Computed values

Calculations on Si$_{3}$H$_{8}$/RhSi(011) (MnP-type, b < a < c setting, Si-terminated) with 8.8 Cl/nm² preadsorbed (1.58 nm² cell) with rev-vdW-DF2 yield a shortest Si-Rh distance (adsorbate Si, surface Rh) of 2.54 Å, a shortest H-Rh distance (adsorbate H, surface Rh) of 1.64 Å, a longest Si-H bond length in the adsorbate of 1.76 Å and a longest intra-adsorbate Si-Si bond length of 2.39 Å.